Hf3MnCo8 (space group R3m); r2SCAN; V/N 13.2 Å^3/atom
Sc3In2Te6 (space group C2/m); r²SCAN+rVV10, with independent particles; film extinction coefficient at 193 nm 1.73; optical constant n of the film at a wavelength of 193 nm 1.13
ScAgIn2 (space group P4/mmm); r2SCAN; imaginary part of the interband dielectric function averaged over 800–2500 nm 25.5; spectrally averaged (700–1350 nm) volume-normalised absorption of a small nanosphere in water 6.4 μm² per μm³; spectrally averaged (400–700 nm) volume-normalised absorption of a small nanosphere in water 16.5 μm² per μm³
(111) Ca2ScRuO6 surface (space group P21/c); r2SCAN; surface energy per unit area 1.43 J m⁻²